crystal; symmetry; case; method; remark; result
h-BN; -; N_B–B_N, at the measured lattice, charge -1, spin 1/2, about C1 symmetry, nucleus: B with 3 N at 1.41 to 1.43 Å, 2.37 Å from the atom with the most spin; HSE06 hybrid DFT; "this charge is never the stable one; in a test radical the isotropic part was over 25% off the all-electron value"; "¹¹B isotropic HFCC 2.61 MHz; dipolar hyperfine coupling T of ¹¹B (A∥ = a_iso + 2T) 2.05 MHz"
MgO; Fm-3m; B on Mg's site next to Ti on Mg's site, charge 0, spin 3/2, about C1 symmetry, nucleus: B with 3 O at 1.51 to 1.54 Å and 3 Mg at 2.51 to 2.54 Å, part of the defect, 3.03 Å from the atom with the most spin; PBEsol on HSE06 geometries; "a state with opposed spins is lower; the ground state is unsure"; "¹¹B isotropic HFCC 188 MHz; dipolar hyperfine coupling T of ¹¹B (A∥ = a_iso + 2T) 9.92 MHz; e²qQ/h for ¹¹B -0.80 MHz; ∫(ρ↑ − ρ↓) dV over the atom's Voronoi cell 0.558 electrons"